Calculated properties

Crystal  Symmetry  Case  Theory  Remark  Heat of formation [eV/atom]  expt.
PbSiC2  P3m1  -  GGA-PBEsol  -  0.84  -
antiperovskite Sc3InN  Pm-3m, cubic  -  GGA-PBE  -  -1.16  -
Mn6IrNiN2  Fm-3m  -  PW91  doubtful: it includes the strain energy of another functional's geometry  -0.28  -
InGa3O6  R3  -  SevenNet-0 (machine-learned potential)  -  -1.76  -
NaZrS2  R3m, rhombohedral  -  r2SCAN meta-GGA  doubtful: it includes the strain energy of another functional's geometry  -1.73  -
K2SbNbO6  Pm, monoclinic  -  GGA-PBEsol  doubtful: it relaxed to a cell whose proportions differ from the given one's by over 8%  -2.15  -
MgSn2ZnO4  I4mm, tetragonal  -  MACE-MPA-0 (machine-learned potential)  doubtful: it includes the strain energy of another functional's geometry  -1.56  -
Ba2TiNbO6  P4/mmm, tetragonal  -  GGA-PBE  -  -2.98  -
Mg2Tb3Nd5Ni2  F-43m, cubic  -  GGA-PBE  -  -0.18  -
CdCuO2  P4/mmm, tetragonal  -  rev-vdW-DF2  -  -0.84  -
Sc2AlGaN4  Pmmm, orthorhombic  -  GGA-PBE  doubtful: it includes the strain energy of another functional's geometry  -1.12  -
Y4Pd4AlBi  P4/m, tetragonal  -  WC  doubtful: it includes the strain energy of another functional's geometry  -0.88  -
TaSnS2Se2  P3m1, trigonal  -  MACE-MPA-0 (machine-learned potential)  doubtful: it includes the strain energy of another functional's geometry  -0.56  -
YSc2AlN4  P1  P1 order with 58% unlike pairs  PET-OMAD-S (machine-learned potential)  -  -1.70  -
MgSiO3 perovskite  -  -  GGA-PBEsol  -  -2.76  formation enthalpy -1450 kJ/mol (perovskite, 298 K)
ThAu2Al2  P4/nmm, tetragonal  -  GGA-PBEsol  -  -0.73  -